| compound | space group | case | theory | remark | result |
|---|---|---|---|---|---|
| tetragonal PTa | No. 109 | manganese-on-tantalum substitution (Mn_Ta), 10% Mn-doped | hybrid DFT (HSE06) | doubtful: the moment doesn't fit the electron count, so bands are partly filled on this k-mesh | calculated HOMO-LUMO gap 0.000 eV; total spin moment per cell 2.25 μB; largest single-site spin moment (m_max) 3.821 μB |
| ZrTi3O8 | P-4m2 | neutral Ti vacancy (site 2 of 2), 48-atom cell, from the pure elements | r²SCAN+D3(BJ)-ATM | - | defect formation energy 16.89 eV |